hexagonal LiNbB$_{4}$ (#191) (spin-orbit: if heavy) was studied in r2SCAN, where its α²F-weighted log-average phonon energy from r2SCAN, including any correction for SOC equals 48.0 meV and its r2SCAN λ⟨ω²⟩ with spin-orbit correction where applied equals 582 meV².
Within phonons at Γ and the response to a field (r²SCAN), tetragonal InO (#139) (temperature: 900, bands: hse06, carriers: electrons, doping: 19) is found to have a static dielectric constant used in AMSET of 10.2 and an effective PO phonon energy ħω_PO of 63 meV.
Within r²SCAN+rVV10, the (101) facet of tetragonal ordered Ga$_{0.5}$Al$_{0.5}$Bi (#122) is found to have a surface formation energy of 0.63 J/m².
Within r2SCAN, the (120) facet of orthorhombic CaCoO$_{3}$ (#62) is found to have a surface formation energy of 0.97 J/m².
orthorhombic LiCa$_{2}$Ge$_{6}$ (#38) was studied in r2SCAN, where its width of the photon-energy range with indefinite permittivity equals 0.92 eV, its metric chroma (C*) equals 6, its lightness in CIE L*a*b* colour space equals 84, its red–green coordinate a* equals 0.00, its colour coordinate b* equals 6 and its smallest principal plasma frequency ħω_p equals 1.45 eV.
Within r²SCAN with the gap of HSE06, with independent particles, Ba2Sr2Al2TaNbO12 (Pmmm) is found to have a k$_{film}$(193 nm) of 1.11 and a film refractive index at 193 nm of 2.33.
Within r²SCAN+U, monoclinic K$_{5}$Cu$_{3}$O$_{4}$ (#4) is found to have a κ$_{ph}$,a (300 K, r2SCAN+U BTE) of 0.77 W m-1 K-1, a lattice contribution to the thermal conductivity along b at 300 K (Peierls–Boltzmann equation, r2SCAN with a Hubbard U correction) of 0.61 W m-1 K-1, a phonon thermal conductivity in the c direction at 300 K from the BTE with r2SCAN+U force constants of 0.71 W m-1 K-1, a maximum directional κ$_{L}$ at 300 K from the r2SCAN+U phonon Boltzmann transport equation of 0.77 W m-1 K-1, a phonon mean free path at 50% cumulative lattice thermal conductivity at 300 K (BTE, r2SCAN+U) of 7.0 nm and a r2SCAN+U BTE mean phonon thermal conductivity at 300 K neglecting phonon-isotope scattering of 0.69 W m-1 K-1.
Within r²SCAN+D4, rhombohedral YBi$_{2}$Se$_{4}$ (#166) is found to have a magnetic moment of 0.00 μ_B/atom.